First-principles data

crystal	case	method	remark	theoretical shift in bandgap energy from the undoped to the doped crystal (host-like band edges) [eV]
α-Ga$_2$O$_3$ (R-3c) with 1.56 at.% of the Ga sublattice occupied by Zr (6.5×10^20 cm^-3)	neutral dopants in a periodic supercell, undoped r2SCAN lattice parameters, without SOC	r2SCAN	the same calculation in HSE06 missed its lab check	0.059
GaN:Cl (P6_3mc, N_Cl = 6.1×10²⁰ cm⁻³, substitutional on 1.39% of the N sublattice)	neutral dopants in a periodic supercell, undoped r2SCAN lattice parameters, without SOC	TASK on r²SCAN geometries	the same calculation in HSE06 missed its lab check	-0.051
Zn-site-doped ZnO (P63mc, [Bi]/([Bi]+[Zn]) = 2.78%, N_Bi = 1.2×10²¹ cm⁻³)	neutral dopants in a periodic supercell, undoped r2SCAN lattice parameters, without SOC	TASK on r²SCAN geometries	the same calculation in HSE06 missed its lab check	0.238
cubic SrTiO3 (Pm-3m) with H on 1.23% of the O sites (6.2×10²⁰ cm⁻³)	periodic array of neutral dopants, at the undoped r2SCAN lattice, no spin-orbit coupling	TASK on r²SCAN geometries	the same calculation in HSE06 missed its lab check	0.101
InAlP2 (P-4m2) with Zn on 3.12% of the In sites (3.4×10²⁰ cm⁻³)	ordered alloy, periodic array of neutral dopants, at the undoped r2SCAN lattice, no spin-orbit coupling	r2SCAN	the same calculation in HSE06 missed its lab check	-0.013
GaP (F-43m) with Cd on 1.56% of the Ga sites (3.9×10²⁰ cm⁻³)	periodic array of neutral dopants, at the undoped r2SCAN lattice, no spin-orbit coupling	LAK on r²SCAN geometries	the same calculation in HSE06 missed its lab check	-0.067
InN (P63mc) with Ge on 6.25% of the In sites (2.0×10²¹ cm⁻³)	periodic array of neutral dopants, at the undoped r2SCAN lattice, no spin-orbit coupling	TASK on r²SCAN geometries	the same calculation in HSE06 missed its lab check	-0.224
AlSb (F-43m) with Zn on 3.12% of the Al sites (5.4×10²⁰ cm⁻³)	periodic array of neutral dopants, at the undoped r2SCAN+rVV10 lattice, no spin-orbit coupling	r2SCAN	the same calculation in HSE06 missed its lab check	-0.036
4H-SiC (P63mc) with a substitutional Ti concentration of 3.0×10²¹/cm³ (6.25% of Si lattice sites)	ordered array of neutral impurities on quasi-cubic (k) sites, 4 nearest-neighbor C, pure host's r2SCAN lattice, local symmetry 3m, spin-orbit coupling neglected	TASK on r²SCAN geometries	the same calculation in HSE06 missed its lab check; another form is close in energy, and other methods may prefer it; other states lie between the host-like edges	0.073
heavily Be-doped GaAlAs$_2$ (P-4m2) with 6.25% substitution on the Ga sublattice (6.8×10²⁰ cm⁻³)	ordered alloy, periodically repeated neutral dopants, lattice constants fixed at the undoped r2SCAN values, no SOC	HSE06 on r²SCAN geometries	this method missed its lab check	-0.004
B-site-doped BAs (F-43m) with 5.7×10²⁰ Mg atoms per cm³ (1.56% of that sublattice)	neutral dopants in a periodic supercell, undoped r2SCAN lattice parameters, without SOC	r2SCAN	the same calculation in HSE06 missed its lab check	-0.143
2H-WSe$_2$ (space group P63/mmc) with O replacing 1% of the Se atoms (3.2×10²⁰ cm⁻³)	non-SOC calculation, bulk layered phase, ordered array of charge-neutral dopants, undoped lattice constants from r2SCAN+rVV10	r²SCAN on r²SCAN+rVV10 geometries	the same calculation in HSE06 missed its lab check	-0.003
2H-MoSe$_2$ (space group P63/mmc) with Re replacing 4.17% of the Mo atoms (6.7×10²⁰ cm⁻³)	non-SOC calculation, bulk layered phase, ordered array of charge-neutral dopants, undoped lattice constants from r2SCAN+rVV10	TASK on r²SCAN+rVV10 geometries	the same calculation in HSE06 missed its lab check	-0.009
InSb (F-43m) with Zn on 3.12% of the In sites (4.5×10²⁰ cm⁻³)	periodic array of neutral dopants, at the undoped r2SCAN+rVV10 lattice, no spin-orbit coupling	r2SCAN	the same calculation in HSE06 missed its lab check	0.002
HfS2 (P-3m1) with P on 5.56% of the S sites (1.7×10²¹ cm⁻³)	non-SOC calculation, bulk layered phase, ordered array of charge-neutral dopants, undoped lattice constants from r2SCAN+rVV10	TASK on r²SCAN+rVV10 geometries	the same calculation in HSE06 missed its lab check	-0.345
InGaZnO4 (R3m) with B on 6.25% of the Zn sites (7.7×10²⁰ cm⁻³)	crystal with Ga and Zn in separate layers, periodic array of neutral dopants, at the undoped r2SCAN lattice, site symmetry m, no spin-orbit coupling	r2SCAN	the same calculation in HSE06 missed its lab check; another form is close in energy, and other methods may prefer it	-0.016